First-principles data

| formula | symmetry | system | theory | remark | result |
|---|---|---|---|---|---|
| amorphous InZnO_x (In/Zn = 1/3) | - | Zn atom (bonded to 4 O; 3.72 Å from the defect) at interstitial H (charge -1; as H on metal; nearest metals Zn at 1.6 Å, Zn at 1.9 Å, In at 2.2 Å, Zn at 3.0 Å and Zn at 3.1 Å) | LAK on r²SCAN geometries | such values missed their lab check; a learned potential made the glass; usually not the lowest form at this charge | ⁶⁷Zn quadrupole coupling constant (C_Q) 24.7 MHz |
| non-crystalline In–Ga–Zn oxide with [In]:[Ga]:[Zn] = 2:3:1 | - | Ga atom (bonded to 5 O; 4.00 Å from the defect) at an O vacancy (charge 0; the missing O was bonded to 1 In, 1 Ga and 1 Zn; nearest metals In at 1.8 Å, Ga at 2.0 Å, Zn at 2.2 Å, In at 3.3 Å and In at 3.5 Å) | r²SCAN | not checked against measurements; a learned potential made the glass; includes a lasting rearrangement of the glass; with the core hole its sign may differ | initial-state Ga 1s core-level binding energy shift relative to the Ga average in the defect-free film 0.17 eV; change in the atom's initial-state Ga 1s binding energy on introducing the defect -0.11 eV |
| amorphous In-Ga oxide (In:Ga = 2:1) | - | O atom (bonded to 4 In at 2.07 to 2.44 Å), defect-free, quenched sample 6 | LAK on r²SCAN geometries | such values missed their lab check; a learned potential made the glass | C_Q (e²qQ/h) of ¹⁷O 3.13 MHz |
| the gas-phase silylation Ir(hfac)(CO)2 + Si2H6 → Ir(SiH3)(CO)2 + SiH3OC(CF3)(CHC(CF3)(O)) | - | hfac: hexafluoroacetylacetonate | ωB97X-D3(BJ) | - | Ir–O bond distance (reacting bond, first reactant) 2.05 Å; Mayer bond order (MBO) of the reactive Ir–O bond in the first reactant 0.88; q_Hirshfeld(Ir) in the first reactant 0.10 e; length of the reacting Si–Si bond in the second reactant 2.33 Å; MBO(Si–Si) for the reacting bond in the second reactant 0.95; q_Hirshfeld(Si) at the reaction site in reactant 2 0.2 e |
| amorphous GaZnO_x (Ga/Zn = 1/2) | - | Zn atom (bonded to 4 O; 3.90 Å from the defect) at an O vacancy holding one H (charge +1; as H on metal; the missing O was bonded to 1 Ga and 3 Zn; nearest metals Zn at 1.7 Å, Zn at 2.3 Å, Zn at 2.5 Å, Zn at 2.6 Å and Ga at 3.3 Å) | r²SCAN | such values missed their lab check; a learned potential made the glass; includes a lasting rearrangement of the glass | ⁶⁷Zn quadrupole coupling constant (C_Q) -37.6 MHz; electric-field-gradient (EFG) asymmetry η 0.88 |
| vacuum-separated Hf0.5Zr0.5O2 (110) slab containing 8 cation layers and constructed from the monoclinic structure (space group P21/c) | - | alternating Hf and Zr planes, 3 O adsorbed as peroxide on each surface per 38 Å² cell | LDA on r²SCAN+rVV10 geometries | not checked against measurements | surface energy (mean of both faces, relative to the crystal and free O2 at 0 K) 1.77 J m⁻²; energy measured from the monoclinic (P21/c) bulk and a reservoir of free O2 at 0 K 526.5 meV per cation; total energy of the corresponding bulk phase relative to the bulk m-phase (P21/c) 0.3 meV per cation; peroxide formation energy per added O, referenced to the clean slab and O2 (negative = exothermic) 0.101 eV; absolute electrostatic potential energy difference between the vacuum regions on either side of the slab 0.45 eV |
| N5Ta4 | I4/m | Mn diffusing interstitially | r²SCAN | not checked against measurements | E_m (3D) 4.86 eV; dissolution energy of Mn at the rate-limiting saddle point (reference: bulk manganese) 6.09 eV |
| gas-phase silylation reaction RuCl4 + SiH2Cl2 → Ru(SiHCl2)Cl3 + HCl | - | - | PW6B95-D3(BJ)//ωB97X-D3(BJ) | not checked against measurements; a ground state's spin is unsure | ΔH_rxn at 298 K -46.7 kJ/mol |
| dissociation CH3CH2I* → CH2CH2I* + H* on the Mo(110) surface precovered with 1.1 toluene molecules per nm² | - | cell cross-section 1.75 nm^2 | harmonic transition-state theory on rev-vdW-DF2 | this method missed its lab check on clean surfaces' barriers; the path may rise further; any barrier to entering the layer is left out; only an estimate, as no saddle converged; further bonds break past the saddle | log₁₀ of the reaction probability per gas-surface collision at 300 °C, without blocking by the layer 0.0 |
| non-crystalline In–Ga–Zn oxide with [In]:[Ga]:[Zn] = 10:1:1 | - | O atom (bonded to 3 In and 1 Ga; 2.42 Å from the defect) at interstitial H (charge -1; as H on metal; nearest metals In at 1.9 Å, In at 2.1 Å, Ga at 2.3 Å, Ga at 2.6 Å and In at 2.8 Å) | r²SCAN | not checked against measurements; a learned potential made the glass; usually not the lowest form at this charge; without the cell's charged background, about 0.2 eV higher per unit of positive charge; with the core hole its sign may differ | initial-state O 1s core-level binding energy shift relative to the O average in the defect-free film 0.06 eV; change in the atom's initial-state O 1s binding energy on introducing the defect -0.32 eV |
| β-Si3N4(0001) with 6.0 NH2/nm² and 6.0 NH/nm² | - | band of the rock of NH2 bonded to Hf and Si (mixed with the twist of NH2 bonded to Hf and Si; one mode per cell) at the reacting site after the step N-H* + HfCl4 → N-HfCl3* + HCl, supercell cross-section 1.5 nm² | r²SCAN+rVV10 | the product may have lower forms | fraction of the band's vibrational character from the assigned motion 41 % |
| oxygen interstitial near the heterointerface of an amorphous Al2O3 film on amorphous InGaZnO4 | - | 4.4 Å deep in the amorphous InGaZnO4 measured from interface #1, number of bonds: 2 to O for charge +2 e, 2 to Ga and 1 to Zn for charge -2 e | TASK | one site in one model; shallow levels aren't counted; includes a wider rearrangement of the stack; the defect moves or rebonds away from this site | stable charge state q at E_F = E_V (amorphous InGaZnO4) 0.00 e; equilibrium defect charge in the n-type limit, E_F = E_C of amorphous InGaZnO4 -2 e |
| 2H-tungsten(IV) sulfide | P6_3/mmc | Nb incorporated on the W sublattice adjacent to an interstitial H atom, 2H polytype, at the measured lattice, charge 0, C2v symmetry, local vibrational mode: the highest of 5 | r²SCAN | - | harmonic wavenumber ν̃ 1618 cm^-1; ω_harm (defect H → D) 1147 cm^-1 |
| partially F-substituted H–Si(111), one H per top Si atom before 7.8 H→F exchanges per nm² | - | one impact of a neutral 50 eV Ar atom, θ = 0°, impact point 0.1 Å from the uppermost Si atom, impact parameter 0.10 Å to an F at +1.6 Å and 0.10 Å to an Si at 0 Å relative to the top, T_s = 0 K, depth positive below the highest host atom, negative above | r²SCAN molecular dynamics | one trajectory, not a mean | instantaneous projectile kinetic energy (t = 44.5 fs) 1.29 eV; instantaneous projectile kinetic energy (t = 69.6 fs) 1.13 eV; instantaneous projectile kinetic energy (t = 99.3 fs) 0.66 eV; instantaneous projectile kinetic energy (t = 136.9 fs) 0.60 eV; instantaneous projectile kinetic energy (t = 206.4 fs) 0.71 eV; instantaneous projectile kinetic energy (t = 241 fs) 0.74 eV |
| gaseous TiCl2(OMe)2 | - | name: dichlorodimethoxotitanium | ωB97M-V//ωB97X-D3(BJ) | not checked against measurements; unsure, as CCSD(T) disagrees | adiabatic electron affinity EA_ad 1.83 eV; VDE (anion) 2.49 eV |
| lone Fe adatom on stepped Ag(111) at the B step (triangular microfacet) | - | - | transition-state theory on RPBE with r²SCAN+rVV10's prefactor | the same calculation in r2SCAN+rVV10 missed its lab check on barriers | hopping rate per path along the step edge, at its foot, at 25 °C 8.8e+06 s⁻¹; hopping rate per path along the step edge, at its foot, at 100 °C 1.1e+08 s⁻¹; hopping rate per path along the step edge, at its foot, at 250 °C 2e+09 s⁻¹; hopping rate per path along the step edge, at its foot, at 400 °C 9.9e+09 s⁻¹ |
| a-HfO2 with OH coverage of 6.7 nm⁻² | - | surface O atom (bonded to 2 H and Hf; donating an H bond to O; 0.1 Å below the adsorbate-free surface's top heavy atom) beside reacted SiMeCl3 (split into CH3Cl2Si (on O) and Cl (on Hf)), surface coverage 0.84 nm⁻² | HSE06 ΔSCF on r²SCAN+rVV10 geometries | its lab check passed, but had no case like this; one small patch, and a learned potential made the glass; other products may be lower | binding energy E_b of the oxygen 1s level with respect to the vacuum level of the surface without adsorbates (calibrated to one measured line) 538.78 eV; E_B(O 1s) − E_B(substrate O 1s) 4.43 eV |
| cyclo[CCHCHCHCHCH] adsorbed on Si-terminated tetragonal WSi2(112) precovered with 14.5 Si per nm² | - | 1.24 nm² cell | optB88-vdW//rev-vdW-DF2 | the same calculation in rev-vdW-DF2 missed its lab check on clean surfaces; the surface itself rearranges; the layer rearranges into a lower form than its reference; the search may have missed a lower arrangement of the layer | formation energy with CH4(g) and H2(g) as reference states 5.41 eV; shift in adsorption energy vs. the clean surface (positive if weaker) -0.08 eV |
| the aqueous equilibrium [Hf(OH)4(H2O)2] + C6H6O ⇌ [Hf(C6H5O)(OH)3(H2O)2] + H2O | - | ligand, in any protonation state: phenolate | ωB97M-V/C-PCM//B3LYP-D4 with no outer waters | not checked against measurements, and ωB97M-V/SMD's mean absolute error on binding constants is 9.3 log units | log_10 K (25 °C) 0.7 |
| amorphous In-Ga-Zn oxide (In:Ga:Zn = 2:1:3) | - | In atom (bonded to 6 O; 3.58 Å from the defect) at an O vacancy (charge 0; the missing O was bonded to 3 In and 1 Zn; nearest metals In at 1.7 Å, Zn at 1.9 Å, In at 2.5 Å, In at 2.6 Å and In at 3.2 Å) | LAK on r²SCAN geometries | such values missed their lab check, which had only other elements; a learned potential made the glass; includes a lasting rearrangement of the glass | C_Q(¹¹⁵In) -147 MHz |
| Ge(110) surface with each topmost Ge atom bonded to one F atom | - | etch step (*Ge)(*GeF)GeF2 + HCl(g) → (*Ge)GeClF2 + *GeHF (HCl breaking the Ge-Ge chain bond; once the site has reacted with 1 F2), supercell cross-section 1.36 nm² | r²SCAN+rVV10 | this method missed its lab check on barriers | activation energy E_a with respect to the adsorbed reactant state 1.37 eV; barrier height relative to the separated reactants 0.96 eV; backward activation energy E_a,b 1.35 eV |
| Al(N(CH3)2)I* ⟶ Al(N(CH3)2)* + I* over the Al termination of D023-type ZrAl3(110) | - | - | r²SCAN+rVV10//rev-vdW-DF2 | the same calculation in rev-vdW-DF2 missed its lab check | forward activation barrier from the adsorbed reactant 0.49 eV |
| GaF3(01-12) + 1 GaF3 unit | - | ligand transfer F* + SiCl4 → Cl* + SiFCl3, which hands Cl to the added Ga atom (originally bonded to 6 F), 2.01 nm^2 surface supercell | r²SCAN+rVV10 | the product has a lower form | product-state length of the new Cl-Ga bond 2.40 Å |
| zinc-blende gallium monophosphide | F-43m | Ru incorporated on the Ga sublattice, charge -1, spin 1, about C3v symmetry, nucleus: P with 1 Ru at 2.30 Å and 3 Ga at 2.33 to 2.37 Å, 2.3 Å from the atom with the most spin, mean of 3 alike | DD-PBE0 on HSE06 geometries | the ground state is unsure; the isotropic part lacks core polarization | ³¹P isotropic hyperfine interaction a_iso 50.9 MHz; b(³¹P) (A∥ = a + 2b) 11.5 MHz |